the reaction AlH(CH3)2* → Al(CH3)2* + H* on Al-terminated θ-CuAl2(001) precovered with 2.2 acac per nm², 1.83 nm² cell, acac: acetylacetonate | rev-vdW-DF2 (remark: this method missed its lab check on clean surfaces' barriers; the surface itself rearranges; the layer rearranges into a lower form than its reference; the layer has a lower arrangement that the search missed; counts from the reactant's rearranged layer) | Ea from the adsorbed reactant: 0.51 eV
decomposition of CO* into C* and O* over Rh(111) with a pre-existing adlayer of 6.0 CO/nm², A = 1.01 nm² | optB88-vdW//rev-vdW-DF2 (remark: the same calculation in rev-vdW-DF2 missed its lab check on clean surfaces' barriers) | Ea from the adsorbed reactant: 3.01 eV | reverse activation barrier from the separately adsorbed products: 1.59 eV | TS energy vs. gas-phase reactant: 1.14 eV | change in transition-state energy from the clean surface, with both energies relative to the gas: 0.31 eV
*PH3 → *PH2 + *H over Ru(0001) | rev-vdW-DF2 (remark: this method missed its lab check; the saddle is mainly another motion than the bond's breaking) | Ea from the adsorbed reactant: 0.06 eV | TS energy vs. gas-phase reactant: -1.58 eV
surface reaction Al(N(CH3)2)F2(ads) → AlF2(ads) + N(CH3)2(ads) on Al-terminated γ-TiAl(110) | RPBE//rev-vdW-DF2 | Ea from the adsorbed reactant: 0.94 eV | TS energy vs. gas-phase reactant: -0.67 eV